Simulation summary

With r2SCAN ΔSCF on r2SCAN+rVV10 geometries, we obtain for a surface Hf atom (bonded to 6 O; 0.9 Å below the adsorbate-free surface's top heavy atom) beside intact adsorbed trisilylamine on bare monoclinic HfO2(001) (coverage 0.95 per nm²) (remark: its lab check passed, but had no case like this; the surface is metastable, as it has a lower form; its calibration, in a metal, may not carry over; at best metastable, as a reacted form is lower; a bond of the surface opens; less sure for a transition metal in a compound) a Hf 4f7/2 core-level binding energy (CLBE, from the surface's pre-adsorption vacuum level, aligned to one measured peak) of 22.21 eV.